β-Si3N4, defect pair of a Ti substitutional on Si and a N vacancy, charge -3, spin 1, on the N site with 3 Si at a mean 1.74 Å, about Cs symmetry, nucleus: Si with 3 N at 1.79 to 1.84 Å and 1 Ti at 2.48 Å, 2.48 Å from the atom with the most spin, mean of 2 alike; HSE06 (remark: the ground state is unsure; the isotropic part lacks core polarization); ²⁹Si HFC A_xx (principal value of smallest magnitude): 59.0 MHz; intermediate-magnitude principal value of the ²⁹Si hyperfine tensor: 64.1 MHz; ²⁹Si principal hyperfine coupling constant of largest magnitude: 68.4 MHz
diamond cubic Si [Fd-3m], Mg on Si's site, charge +1, spin 3/2, about Td symmetry, nucleus: Si with 4 Si at 2.35 to 2.36 Å, 7.73 Å from the atom with the most spin, mean of 12 alike; HSE06 (remark: the isotropic part lacks core polarization); ²⁹Si HFC A_xx (principal value of smallest magnitude): -0.84 MHz; intermediate-magnitude principal value of the ²⁹Si hyperfine tensor: -0.97 MHz; ²⁹Si principal hyperfine coupling constant of largest magnitude: -3.26 MHz
4H-SiC, defect pair of an As substitutional on Si and an O substitutional on C, 4H polytype, charge +2, spin 1/2, on the hexagonal site of C and the quasi-cubic site of Si, about Cs symmetry, nucleus: Si with 4 C at 1.86 to 1.89 Å, 2.97 Å from the atom with the most spin, mean of 2 alike; HSE06 (remark: the isotropic part lacks core polarization); ²⁹Si HFC A_xx (principal value of smallest magnitude): -26.2 MHz; intermediate-magnitude principal value of the ²⁹Si hyperfine tensor: -27.0 MHz; ²⁹Si principal hyperfine coupling constant of largest magnitude: -36.5 MHz